Computed values

At the HSE level, t-phase (P42/nmc) HfO2 with Ta dopants on 12.5% and compensating vacancies on 3.12% of the cation sublattice (stress-free, one quasi-random Hf27Ta4O64 cell) (remark: the same calculation in r2SCAN+rVV10 missed its lab check; the tetragonal cell is distorted, and is tetragonal only on average; linear only in small fields) shows a direction-averaged clamped-strain static permittivity of 41.1, a lowest principal static dielectric constant at constant strain of 21.4, an intermediate principal value of the clamped static dielectric tensor of 38.6 and a largest principal static dielectric constant at fixed strain of 63.4.
According to r²SCAN+rVV10, polar orthorhombic (Pca21) Hf0.5Zr0.5O2 with Co on 6.25% of the cation sites and compensating vacancies on 3.12% of the O sites (stress-free, one quasi-random Hf15Zr15Co2O62 cell) has a direction-averaged clamped-strain static permittivity of 23.0, a clamped static relative permittivity along a (long axis) of 19.9, an ε22^S (static) of 23.9 and a static dielectric constant along the polar c axis at fixed strain of 25.3.
According to LDA, anatase-phase TiO2 in which 2 Sc and 2 Sb replace Ti atoms in a cell of 8 formula units (lowest arrangement found, stress-free, space group P2221, the ideal anatase cell's axes a ≤ b, single domain at 0 K and fixed strain) (remark: the same calculation in r2SCAN+rVV10 missed its lab check) has an orientationally averaged static dielectric constant of 18.3, a zero-frequency relative permittivity along a of 19.0, a b-axis static k value of 19.0 and a c-axis static dielectric constant of 17.0.
At the r²SCAN+rVV10 level, monoclinic (P21/c) ZrO2 with Y on 6.25% of the cation sites and F on 3.12% of the anion sites (stress-free, one quasi-random Zr30Y2O62F2 cell) shows a direction-averaged clamped-strain static permittivity of 19.3, a lowest principal static dielectric constant at constant strain of 16.0, an intermediate principal value of the clamped static dielectric tensor of 20.4 and a largest principal static dielectric constant at fixed strain of 21.5.
According to LDA, polar orthorhombic (Pca21) ZrO2 with Ca on 3.12% of the cation sites and compensating vacancies on 1.56% of the O sites ((001) film at -2% biaxial strain, one quasi-random Zr31CaO63 cell) (remark: not checked against measurements) has a direction-averaged clamped-strain static permittivity of 23.8, a through-thickness static dielectric constant at fixed strain of 27.4, a mean optical dielectric constant of 5.43, a clamped static relative permittivity along a (long axis) of 19.9, an ε22^S (static) of 24.2 and a static dielectric constant along the polar c axis at fixed strain of 27.4.
At the r²SCAN+rVV10 level, polar orthorhombic (Pca21) HfO2 with Ti on 6.25% of the cation sites ((111) film at 0% biaxial strain, one quasi-random Hf30Ti2O64 cell) (remark: not checked against measurements) shows a direction-averaged clamped-strain static permittivity of 23.0, a through-thickness static dielectric constant at fixed strain of 22.8, a mean optical dielectric constant of 4.87, a clamped static relative permittivity along a (long axis) of 20.3, an ε22^S (static) of 25.1 and a static dielectric constant along the polar c axis at fixed strain of 23.5.
At the r²SCAN level, polar orthorhombic (Pca21) ZrO2 with N on 1.56% of the anion sites and F on 1.56% of the anion sites (stress-free, Zr32O62NF cell) shows a direction-averaged clamped-strain static permittivity of 25.5, a clamped static relative permittivity along a (long axis) of 21.8, an ε22^S (static) of 27.3 and a static dielectric constant along the polar c axis at fixed strain of 27.5.
At the GGA-PBEsol level, polar orthorhombic (Pca21) HfO2 with Lu on 12.5% of the cation sites and Ta on 12.5% of the cation sites (stress-free, one quasi-random Hf24Lu4Ta4O64 cell) shows a direction-averaged clamped-strain static permittivity of 23.3, a clamped static relative permittivity along a (long axis) of 20.9, an ε22^S (static) of 25.9 and a static dielectric constant along the polar c axis at fixed strain of 22.9.
According to r²SCAN+rVV10 with PBEsol's Born charges and ε∞, the Ruddlesden–Popper (RP) compound Sr2TiO4 ((001) film clamped to the lattice of LaNiO3, space group I4/mmm, the ideal Ruddlesden-Popper cell's axes a ≤ b, single domain at 0 K and fixed strain) (remark: this method missed its lab check) has an orientationally averaged static dielectric constant of 36.0, a static εr perpendicular to the film surface of 21.5, a zero-frequency relative permittivity along a of 43.3, a b-axis static k value of 43.3 and a c-axis static dielectric constant of 21.5.
At the LDA level, tetragonal P42/nmc Hf0.5Zr0.5O2 with Gd substituting 12.5% of the cation sites and charge-compensating vacancies on 3.12% of the O sites (stress-free, one quasi-random Hf14Zr14Gd4O62 cell) (remark: the same calculation in r2SCAN+rVV10 missed its lab check; the tetragonal cell is distorted, and is tetragonal only on average; nearer to cubic than to tetragonal) shows a direction-averaged clamped-strain static permittivity of 28.4, a lowest principal static dielectric constant at constant strain of 25.4, an intermediate principal value of the clamped static dielectric tensor of 29.2 and a largest principal static dielectric constant at fixed strain of 30.5.
At the r²SCAN level, Pca2₁ Hf0.5Zr0.5O2 with 3.12% Ba on cation sites, compensated by vacancies on 1.56% of O sites ((001) film at 0% biaxial strain, one quasi-random Zr16Hf15BaO63 cell) (remark: not checked against measurements) shows a direction-averaged clamped-strain static permittivity of 24.1, a through-thickness static dielectric constant at fixed strain of 25.7, a mean optical dielectric constant of 4.85, a clamped static relative permittivity along a (long axis) of 21.1, an ε22^S (static) of 25.4 and a static dielectric constant along the polar c axis at fixed strain of 25.7.
According to LDA, P42/nmc tetragonal HfO2 containing 6.25% cerium on the metal sites (clamped to the polar phase's (111) plane at -2% biaxial strain, in its own lowest orientation, one quasi-random Hf30Ce2O64 cell) (remark: the same calculation in r2SCAN+rVV10 missed its lab check; the tetragonal cell is distorted, and is tetragonal only on average) has a direction-averaged clamped-strain static permittivity of 23.0, a static relative permittivity perpendicular to the film plane, strain held fixed, 4-fold axis inclined about 55° to the normal of 19.8, a lowest principal static dielectric constant at constant strain of 16.9, an intermediate principal value of the clamped static dielectric tensor of 22.8 and a largest principal static dielectric constant at fixed strain of 29.2.